Simulation summary

When rhombohedral ZnMn3Fe8O16 [R3m] is calculated with r2SCAN+U, the magnetic polarization J is 0.94 T.

When LiC2HO4·H2O [P1] is calculated with r2SCAN+rVV10, the calculated smallest valence-to-conduction band separation at the same k-point is 3.87 eV.